Computed values

Crystal, Space group, System, Method, Remark, Result
tetragonal ScRuIn, "I4mm, No. 107", -, PET-OMat-S (machine-learned potential), without LO-TO splitting, highest Γ-point phonon frequency 264 cm^-1
zinc-blende InN, -, "Au substituting for In, 1 in 27", r2SCAN+rVV10, -, net spin magnetization integrated over the cell 2 Bohr magnetons; largest local spin magnetic moment μ_spin 0.478 Bohr magnetons
tetragonal Co2ZrSi2, "I4/mmm, No. 139", "In substituting for Si, 1 in 10", optB88-vdW, doubtful: it includes the strain energy of another functional's geometry, energy of substitution 2.83 eV
monoclinic In4Sn5, "C2/m, No. 12", "(010) facet, 4.8 Å film", PBEsol, -, specific surface energy 0.47 J m⁻²